{"formula": "cubic Hf3Rh", "sg": "#225", "case": "in the Nb3Rh lattice", "xc": "HISS", "remark": "without LO-TO splitting", "highest zone-center phonon [cm⁻¹]": 188}
{"formula": "triclinic Li2CdSiSeS2Te", "sg": "#1", "xc": "DFT (r2SCAN)", "volume [Å³ per atom]": 23.6}
{"formula": "ZrPd2O6", "sg": "P-31m", "case": "-0.5% uniaxial strain along [1-100]", "xc": "DFT (r2SCAN)", "mean transverse strain [%]": 0.196}
{"formula": "trigonal Mg2Cd2SSe3", "sg": "#156", "xc": "hybrid DFT (HSE06)", "remark": "without LO-TO splitting", "highest zone-center phonon [cm⁻¹]": 355}
{"formula": "rhombohedral BaSrLaRuO6", "sg": "#146", "xc": "MACE-MPA-0 (machine-learned potential)", "remark": "not the ground state; without LO-TO splitting", "highest zone-center phonon [cm⁻¹]": 695}
{"formula": "Na2MnI5Br", "sg": "I4mm", "xc": "DFT (r2SCAN)", "calculated band gap [eV]": 0.00}
{"formula": "monoclinic PtS2Cl2", "sg": "#12", "xc": "vdW-DF-cx", "calculated smallest direct gap [eV]": 0.916}
{"formula": "orthorhombic Zr2V2C3Si", "sg": "#44", "xc": "hybrid DFT (HSE06)", "calculated band gap [eV]": 0.00}
{"formula": "monoclinic Cs2ZrCl4Br2", "sg": "#12", "xc": "vdW-DF2", "bulk modulus [GPa]": 16}
{"formula": "ZrIrCuIn", "sg": "F-43m", "xc": "DFT (r2SCAN)", "density of states within about 0.2 eV of the Fermi level [states/eV per atom]": 0.659, "mean Fermi velocity [10⁵ m/s]": 3.989, "Drude plasma energy (mean over directions) [eV]": 4.262, "resistivity times mean free path, ρλ (mean over directions) [10⁻¹⁶ Ω m²]": 12.00}
{"formula": "Al3N2As", "sg": "P3m1", "xc": "DFT (r2SCAN)", "volume [Å³ per atom]": 13.7}
{"formula": "tetragonal CsRbTe", "sg": "#129", "case": "(001) plane strained biaxially by -1.5%", "xc": "DD-RSH-CAM", "calculated smallest direct gap [eV]": 3.726}